Computed values

free-standing (110) slab of monoclinic (P21/c) Hf$_{0.5}$Zr$_{0.5}$O$_2$ with 8 cation layers, Hf and Zr in alternate planes, in-plane lattice relaxed, with areas as cut, bare | one-shot HSE06 on r2SCAN+rVV10 orbitals and geometries (remark: not checked against measurements; the k-mesh can miss a band edge) | mean electron affinity χ of the two faces, referenced to the bulk conduction band minimum: 1.43 eV